With r²SCAN, we obtain for antifluorite Li$_2$Se a mass per unit volume of 2.88 g/cc, an energy relative to the most stable decomposition products of -338 meV/atom and a cohesive energy (E$_{coh}$) of 3.32 eV/atom. When Li2Se (Fm-3m) is measured, the density is 2.83 g/cm³ (fluorite, X-ray) and the cohesive energy is 224 kcal/mol (298 K).
Calculations on cesium potassium manganese oxide (Cs2KMnO4) in P21/m, #11 with r2SCAN+U yield a V/N of 21.3 Å³ per atom.